DFT results

crystal & space group & theory & result \\
\hline
delafossite AgFeO2 & R-3m & r2SCAN+rVV10, averaged at 300 K & average effective mass of holes 1.71 mₑ \\
AcZn3N3 & R-3c & a calculation of effective masses (r2SCAN on HSE06's structure, without spin-orbit coupling) & average effective mass of holes 0.90 mₑ; DOS effective mass of electrons m_de 0.48 mₑ; minimum directional electron effective mass 0.41 mₑ; electron effective mass in the heaviest direction 0.80 mₑ; interband spacing to the next-higher band at the electron band edge 1.79 eV; m*_DOS,h 2.07 mₑ \\
CaMn2Bi2 & P-3m1 & r2SCAN, averaged at 300 K & average effective mass of holes 0.39 mₑ \\
InSnSbO6 & P312 & a calculation of effective masses (r2SCAN on HSE06's structure, without spin-orbit coupling) & average effective mass of holes 3.87 mₑ; DOS effective mass of electrons m_de 0.22 mₑ; minimum directional electron effective mass 0.22 mₑ; electron effective mass in the heaviest direction 0.24 mₑ; interband spacing to the next-higher band at the electron band edge 5.00 eV; m*_DOS,h 13.08 mₑ \\
CaPbTeO6 & P312 & a calculation of effective masses (r2SCAN on HSE06's structure, without spin-orbit coupling) & average effective mass of holes 6.34 mₑ; DOS effective mass of electrons m_de 0.43 mₑ; minimum directional electron effective mass 0.39 mₑ; electron effective mass in the heaviest direction 0.59 mₑ; interband spacing to the next-higher band at the electron band edge 2.99 eV; m*_DOS,h 8.88 mₑ \\
RbLiHfSe3 & Cmcm & r2SCAN+rVV10, averaged at 300 K & average effective mass of holes 0.44 mₑ \\
In2O2(CO3) & Pnma & a calculation of effective masses (r2SCAN on HSE06's structure, without spin-orbit coupling) & average effective mass of holes 3.46 mₑ; DOS effective mass of electrons m_de 0.37 mₑ; minimum directional electron effective mass 0.35 mₑ; electron effective mass in the heaviest direction 0.42 mₑ; interband spacing to the next-higher band at the electron band edge 1.03 eV; m*_DOS,h 5.59 mₑ \\
In2SeS & R3m & r2SCAN+rVV10, averaged at 300 K & average effective mass of holes 0.36 mₑ \\
BiIBrCl & Pnma & r2SCAN+D3, averaged at 300 K & average effective mass of holes 1.73 mₑ \\
NaGe2HO & P-3m1 & r2SCAN+rVV10, averaged at 300 K & average effective mass of holes 0.51 mₑ \\
SrLuScO4 & Cmc2_1 & r2SCAN, averaged at 300 K & average effective mass of holes 2.73 mₑ \\
Mn2SeS & Pmmn & r2SCAN, averaged at 300 K & average effective mass of holes 0.43 mₑ \\
LiBiOBr2 & P4/nmm & r2SCAN, averaged at 300 K & average effective mass of holes 1.94 mₑ \\
CsAu3Se2 & P-3m1 & r2SCAN+rVV10, averaged at 300 K & average effective mass of holes 0.59 mₑ \\
chromium sesquisulfide & C2/m & r2SCAN+rVV10, averaged at 300 K & average effective mass of holes 0.82 mₑ \\
MgZrNi2Bi2 & I-42d & r2SCAN+rVV10, averaged at 300 K & average effective mass of holes 0.35 mₑ \\
Sr3AsN & P63/mmc & a calculation of effective masses (r2SCAN on HSE06's structure, without spin-orbit coupling) & average effective mass of holes 0.30 mₑ; DOS effective mass of electrons m_de 0.17 mₑ; minimum directional electron effective mass 0.12 mₑ; electron effective mass in the heaviest direction 0.23 mₑ; interband spacing to the next-higher band at the electron band edge 0.62 eV; m*_DOS,h 0.37 mₑ \\
LiScAs2O7 & C2 & a calculation of effective masses (r2SCAN on HSE06's structure, without spin-orbit coupling) & average effective mass of holes 3.95 mₑ; DOS effective mass of electrons m_de 0.62 mₑ; minimum directional electron effective mass 0.45 mₑ; electron effective mass in the heaviest direction 0.87 mₑ; interband spacing to the next-higher band at the electron band edge 1.28 eV; m*_DOS,h 4.77 mₑ \\
ilmenite cadmium metastannate & - & r2SCAN, averaged at 300 K & average effective mass of holes 3.81 mₑ \\
GaSeBr & P3m1 & a calculation of effective masses (r2SCAN on HSE06+D3's structure, without spin-orbit coupling) & average effective mass of holes 2.16 mₑ; DOS effective mass of electrons m_de 0.20 mₑ; minimum directional electron effective mass 0.16 mₑ; electron effective mass in the heaviest direction 0.35 mₑ; interband spacing to the next-higher band at the electron band edge 3.51 eV; m*_DOS,h 3.77 mₑ \\
ReAlSi & P4/nmm & r2SCAN+rVV10, averaged at 300 K & average effective mass of holes 0.37 mₑ \\
BiAsO4 & I41/a & r2SCAN, averaged at 300 K & average effective mass of holes 1.27 mₑ \\
MgAl2Te2S2 & R-3m & r2SCAN+rVV10, averaged at 300 K & average effective mass of holes 0.87 mₑ \\
CuBO2 & I-42d & r2SCAN, averaged at 300 K & average effective mass of holes 9.30 mₑ \\
NaNbN2 & R-3m & r2SCAN+rVV10, averaged at 300 K & average effective mass of holes 0.40 mₑ \\
TlAsO4 & I-4 & r2SCAN, averaged at 300 K & average effective mass of holes 3.61 mₑ \\
alpha-antimony tribromide & - & r2SCAN+D3, averaged at 300 K & average effective mass of holes 2.477 mₑ \\
CaGe3Te4 & R3m & r2SCAN+rVV10, averaged at 300 K & average effective mass of holes 0.51 mₑ \\
NaSrP & P-62m & r2SCAN, averaged at 300 K & average effective mass of holes 0.536 mₑ \\
ZrICl & C2/m & r2SCAN+rVV10, averaged at 300 K & average effective mass of holes 1.19 mₑ \\
NiCr2S4 & C2/m & r2SCAN+rVV10, averaged at 300 K & average effective mass of holes 0.67 mₑ \\
Cd3Se2Br2 & P-4m2 & r2SCAN+D4, averaged at 300 K & average effective mass of holes 1.06 mₑ \\